Computed values

compound  theory  remark  reaction energy (each species adsorbed separately) [eV]
scission of surface-bound Pt(CH₃)F₅ into surface-bound PtF₅ and CH₃ on Pt(111)  rev-vdW-DF2  this method puts whole depositions too far uphill  0.08